First-principles data

Within HSE03, a (11-20) film of CdS (about 8 Å thick, with Te for the outermost S) is found to have an electron affinity of 3.64 eV.

A (111)-oriented film of Ag2O (thickness ~8 Å, Se replacing the outermost O atoms) was studied in optB86b-vdW, where its electron affinity equals 4.38 eV.

ordered In0.5Ga0.5N(100) (Pmn21) (t_film = 5.1 Å) was studied in PBE+D3(BJ), where its electron affinity equals 4.77 eV.

ilmenite-type GeO3Zn(11-20) (t_film = 10.0 Å) was studied in DFT-PBEsol (remark: doubtful: the cells may differ in a second way, such as a distortion that only some of them made, so their differences needn't come from the stated change), where its electron affinity equals 5.45 eV.

Within hybrid DFT (HSE06), beta-N4Si3(0001) (P63/m) (t_film = 7.3 Å) is found to have an electron affinity of 3.35 eV. As measured, N4Si3 (amorphous) has an electron affinity of 2.1 eV.

Within PBE+D3(BJ), a two-dimensional crystal of GaInSeTe (R3m) (3L) (remark: doubtful) is found to have an electron affinity of 4.56 eV.

Within WC, ordered Mg0.5Cd0.5S(11-20) (P3m1) (t_film = 8.2 Å) is found to have an electron affinity of 3.89 eV.

K3P(0001) (P63/mmc) (t_film = 19.4 Å) was studied in DFT (r2SCAN), where its electron affinity equals 1.41 eV.

Within DFT-PBE, ordered Ge0.5Si0.5O2(110) (C2221) (t_film = 10.2 Å) (remark: doubtful: a label or description may not fit the structure that was computed) is found to have an electron affinity of 4.52 eV.

Ag2AsKO4(100) (I-42m) (t_film = 8.8 Å) was studied in revPBE+D3(BJ), where its electron affinity equals 4.34 eV.

Within DFT-PBEsol, ordered Cd0.2Zn0.8Se(100) (I-4m2) (t_film = 6.1 Å) is found to have an electron affinity of 3.88 eV.

alpha-BH4K(110) (F-43m) (t_film = 7.1 Å) was studied in HSE06+D3(BJ), where its electron affinity equals 1.10 eV.